Calculated properties

- reaction 2 Ti(N(CH3)2)2Cl2(g) + 4 SiH2I2(g) → TiSi2(s) + TiCl4(g) + 2 SiI4(g) + 4 CH3NCH2(g) + 6 H2(g): r2SCAN+rVV10//rev-vdW-DF2 (remark: this method missed its lab check, putting depositions too far uphill) electronic reaction energy 6.36 eV, reaction free energy with each gas at 1 bar (200 °C) 1.69 eV, reaction free energy with each gas at 1 bar (300 °C) 0.89 eV, reaction free energy with each gas at 1 bar (400 °C) 0.08 eV
- reaction Mo(N(CH3)2)4(g) + 2 SiH4(g) → MoSi2(s) + 4 HN(CH3)2(g) + 2 H2(g): optB88-vdW//rev-vdW-DF2 (remark: this method missed its lab check, putting depositions too far uphill) electronic reaction energy -2.69 eV, reaction free energy with each gas at 1 bar (200 °C) -4.29 eV, reaction free energy with each gas at 1 bar (300 °C) -4.68 eV, reaction free energy with each gas at 1 bar (400 °C) -5.06 eV
- the reaction Ti(N(CH3)2)2Cl2(g) → 1/2 TiN(s) + C(s) + 1/2 TiCl4(g) + 3/4 N2(g) + 3 CH4(g): RPBE//rev-vdW-DF2 (remark: this method missed its lab check, putting depositions too far uphill) electronic reaction energy -2.00 eV, reaction free energy with each gas at 1 bar (200 °C) -4.20 eV, reaction free energy with each gas at 1 bar (300 °C) -4.60 eV, reaction free energy with each gas at 1 bar (400 °C) -4.99 eV
- reaction Cu(hfac)2(g) + 7 N2O(g) → Cu(s) + 5/2 CF4(g) + 7/2 CO2(g) + 4 CO(g) + 7 N2(g) + 2 HF(g), hfac: hexafluoroacetylacetonate: RPBE//rev-vdW-DF2 (remark: this method missed its lab check, putting depositions too far uphill) electronic reaction energy -17.57 eV, reaction free energy with each gas at 1 bar (200 °C) -26.42 eV, reaction free energy with each gas at 1 bar (300 °C) -28.09 eV, reaction free energy with each gas at 1 bar (400 °C) -29.77 eV
- reaction ZrCp2Cl2(g) + Si3H8(g) → ZrSi2(s) + 2 CpH(g) + SiCl2(g) + 3 H2(g): RPBE//rev-vdW-DF2 (remark: this method missed its lab check, putting depositions too far uphill) electronic reaction energy 2.55 eV, reaction free energy with each gas at 1 bar (200 °C) 0.05 eV, reaction free energy with each gas at 1 bar (300 °C) -0.44 eV, reaction free energy with each gas at 1 bar (400 °C) -0.92 eV
- reaction NiCl2(g) + H2O(g) → Ni(s) + 1/2 O2(g) + 2 HCl(g): RPBE//rev-vdW-DF2 (remark: this method missed its lab check, putting depositions too far uphill) electronic reaction energy 1.40 eV, reaction free energy with each gas at 1 bar (200 °C) 1.10 eV, reaction free energy with each gas at 1 bar (300 °C) 1.08 eV, reaction free energy with each gas at 1 bar (400 °C) 1.05 eV
- the reaction W(CO)6(g) + 2 (CH3)3CNH2(g) → W(s) + 11/4 CH3C(CH2)CH3(g) + 3 CO2(g) + N2(g): optB88-vdW//rev-vdW-DF2 (remark: this method missed its lab check, putting depositions too far uphill) electronic reaction energy 0.12 eV, reaction free energy with each gas at 1 bar (200 °C) -2.49 eV, reaction free energy with each gas at 1 bar (300 °C) -2.98 eV, reaction free energy with each gas at 1 bar (400 °C) -3.47 eV
- reaction Rh(CH2CHCH2)(CO)2(g) + 3 NH3(g) → Rh(cr) + 3 HCN(g) + 2 CO(g) + 11/2 H2(g): r2SCAN+rVV10//rev-vdW-DF2 (remark: this method missed its lab check, putting depositions too far uphill) electronic reaction energy 8.28 eV, reaction free energy with each gas at 1 bar (200 °C) 2.95 eV, reaction free energy with each gas at 1 bar (300 °C) 2.11 eV, reaction free energy with each gas at 1 bar (400 °C) 1.26 eV
- reaction MoO2(acac)2(g) + 5/6 NH3(g) → Mo(s) + 7/4 Hacac(g) + 5/4 CO(g) + 5/12 N2(g) + 5/4 H2O(g), Hacac: acetylacetone (enol), acac: acetylacetonate: r2SCAN+rVV10//rev-vdW-DF2 (remark: this method missed its lab check, putting depositions too far uphill) electronic reaction energy 3.43 eV, reaction free energy with each gas at 1 bar (200 °C) 1.08 eV, reaction free energy with each gas at 1 bar (300 °C) 0.63 eV, reaction free energy with each gas at 1 bar (400 °C) 0.19 eV
- reaction 2 Hf(N(CH3)2)4(g) + SiHCl3(g) → Hf2Si(s) + 8 CH3NCH2(g) + 3 H2(g) + 3 HCl(g): rev-vdW-DF2 (remark: this method missed its lab check, putting depositions too far uphill) electronic reaction energy 13.41 eV, reaction free energy with each gas at 1 bar (200 °C) 4.73 eV, reaction free energy with each gas at 1 bar (300 °C) 3.20 eV, reaction free energy with each gas at 1 bar (400 °C) 1.67 eV
- reaction Co(tmeda)Cl2(g) + 4/21 O3(g) → Co(s) + 6/7 tmeda(g) + 2/7 HCN(g) + 4/7 CO(g) + 2 HCl(g), tmeda: tetramethylethylenediamine: r2SCAN+rVV10//rev-vdW-DF2 (remark: this method missed its lab check, putting depositions too far uphill) electronic reaction energy 1.57 eV, reaction free energy with each gas at 1 bar (200 °C) -0.50 eV, reaction free energy with each gas at 1 bar (300 °C) -0.86 eV, reaction free energy with each gas at 1 bar (400 °C) -1.22 eV
- the reaction Pt(acac)2(g) → Pt(s) + 9/2 C(s) + 2 CO2(g) + 7/2 CH4(g), acac: acetylacetonate: r2SCAN+rVV10//rev-vdW-DF2 (remark: this method missed its lab check, putting depositions too far uphill) electronic reaction energy -3.88 eV, reaction free energy with each gas at 1 bar (200 °C) -6.97 eV, reaction free energy with each gas at 1 bar (300 °C) -7.55 eV, reaction free energy with each gas at 1 bar (400 °C) -8.11 eV
- reaction Zr(N(CH3)2)4(g) + 7 AlH3(N(CH3)3)(g) → ZrAl3(s) + 4 AlH2(N(CH3)2)(g) + 7 N(CH3)3(g) + 13/2 H2(g): r2SCAN+rVV10//rev-vdW-DF2 (remark: this method missed its lab check, putting depositions too far uphill) electronic reaction energy 2.32 eV, reaction free energy with each gas at 1 bar (200 °C) -3.82 eV, reaction free energy with each gas at 1 bar (300 °C) -4.99 eV, reaction free energy with each gas at 1 bar (400 °C) -6.16 eV
- reaction Ni(iPr-dad)2(g) + Al(C2H5)3(g) → NiAl(s) + 2 iPr-dad(g) + 3/2 C2H4(g) + 3/2 C2H6(g), iPr-dad: 1,4-diisopropyl-1,4-diazabutadiene: rev-vdW-DF2 (remark: this method missed its lab check, putting depositions too far uphill) electronic reaction energy -0.29 eV, reaction free energy with each gas at 1 bar (200 °C) -2.65 eV, reaction free energy with each gas at 1 bar (300 °C) -3.11 eV, reaction free energy with each gas at 1 bar (400 °C) -3.56 eV
- reaction 1/2 [CoCl2]2(g) + 5/4 Si2H6(g) → CoSi2(s) + 1/2 SiCl4(g) + 15/4 H2(g): r2SCAN+rVV10//rev-vdW-DF2 (remark: this method missed its lab check, putting depositions too far uphill) electronic reaction energy -3.64 eV, reaction free energy with each gas at 1 bar (200 °C) -4.65 eV, reaction free energy with each gas at 1 bar (300 °C) -4.83 eV, reaction free energy with each gas at 1 bar (400 °C) -5.01 eV
- the reaction Ir(EtCp)(cod)(g) + 13/12 HCHO(g) → Ir(s) + 13/6 cyclo[C(CHCH3)CHCHCHCH](g) + 11/12 CH4(g) + 13/12 H2O(g), cod: 1,5-cyclooctadiene: RPBE//rev-vdW-DF2 (remark: this method missed its lab check, putting depositions too far uphill) electronic reaction energy -0.68 eV, reaction free energy with each gas at 1 bar (200 °C) -2.74 eV, reaction free energy with each gas at 1 bar (300 °C) -3.14 eV, reaction free energy with each gas at 1 bar (400 °C) -3.54 eV
- reaction Mo((CH3)3CN)2(N(CH3)2)2(g) + N2H4(g) → MoN(s) + 2 CH3C(CH2)CH3(g) + 4 HCN(g) + 7 H2(g) + 1/2 N2(g): RPBE//rev-vdW-DF2 (remark: this method missed its lab check, putting depositions too far uphill) electronic reaction energy 6.32 eV, reaction free energy with each gas at 1 bar (200 °C) -3.24 eV, reaction free energy with each gas at 1 bar (300 °C) -4.83 eV, reaction free energy with each gas at 1 bar (400 °C) -6.43 eV
- reaction 2 MoBr4(g) + 8/3 (CH3)2NNH2(g) → Mo2N(s) + 8/3 CH3NCH2(g) + 5/6 N2(g) + 8 HBr(g): RPBE//rev-vdW-DF2 (remark: this method missed its lab check, putting depositions too far uphill) electronic reaction energy 2.21 eV, reaction free energy with each gas at 1 bar (200 °C) -3.35 eV, reaction free energy with each gas at 1 bar (300 °C) -4.27 eV, reaction free energy with each gas at 1 bar (400 °C) -5.19 eV
- reaction of RuF5(g) with 4/3 Al(CH3)3(g) to give RuAl(s), 1/3 AlF3(g) and 4 CH3F(g): rev-vdW-DF2 (remark: this method missed its lab check, putting depositions too far uphill) electronic reaction energy -5.13 eV, reaction free energy with each gas at 1 bar (200 °C) -5.77 eV, reaction free energy with each gas at 1 bar (300 °C) -5.93 eV, reaction free energy with each gas at 1 bar (400 °C) -6.08 eV
- the reaction TaCl5(g) + H2(g) + NH3(g) → TaN(s) + 5 HCl(g): rev-vdW-DF2 (remark: this method missed its lab check, putting depositions too far uphill) electronic reaction energy 2.17 eV, reaction free energy with each gas at 1 bar (200 °C) 0.73 eV, reaction free energy with each gas at 1 bar (300 °C) 0.49 eV, reaction free energy with each gas at 1 bar (400 °C) 0.25 eV
- reaction of ScBr3(g) with 5/2 SiH2Cl2(g) to give ScSi(s), 3/2 SiBr2(g) and 5 HCl(g): optB88-vdW//rev-vdW-DF2 (remark: this method missed its lab check, putting depositions too far uphill) electronic reaction energy 6.46 eV, reaction free energy with each gas at 1 bar (200 °C) 4.58 eV, reaction free energy with each gas at 1 bar (300 °C) 4.21 eV, reaction free energy with each gas at 1 bar (400 °C) 3.85 eV
- reaction Ti(N(CH3)2)3Cp(g) + 25/8 SiH2I2(g) → TiSi(s) + SiI4(g) + 3 CH3NCH2(g) + 5/2 C2H4(g) + 9/8 SiI2(g) + 17/8 H2(g): r2SCAN+rVV10//rev-vdW-DF2 (remark: this method missed its lab check, putting depositions too far uphill) electronic reaction energy 6.35 eV, reaction free energy with each gas at 1 bar (200 °C) 2.10 eV, reaction free energy with each gas at 1 bar (300 °C) 1.28 eV, reaction free energy with each gas at 1 bar (400 °C) 0.47 eV
- reaction 5 Mo(CO)6(g) + 3/2 Si2Cl6(g) + 9/2 H2(g) → Mo5Si3(s) + 30 CO(g) + 9 HCl(g): optB88-vdW//rev-vdW-DF2 (remark: this method missed its lab check, putting depositions too far uphill) electronic reaction energy 29.69 eV, reaction free energy with each gas at 1 bar (200 °C) 8.74 eV, reaction free energy with each gas at 1 bar (300 °C) 4.72 eV, reaction free energy with each gas at 1 bar (400 °C) 0.77 eV
- the reaction Ni(CH2CHCH2)2(g) + 2 SiH3CH3(g) → NiSi2(s) + 3 C2H4(g) + C2H2(g) + 4 H2(g): RPBE//rev-vdW-DF2 (remark: this method missed its lab check, putting depositions too far uphill) electronic reaction energy 2.45 eV, reaction free energy with each gas at 1 bar (200 °C) -0.98 eV, reaction free energy with each gas at 1 bar (300 °C) -1.60 eV, reaction free energy with each gas at 1 bar (400 °C) -2.23 eV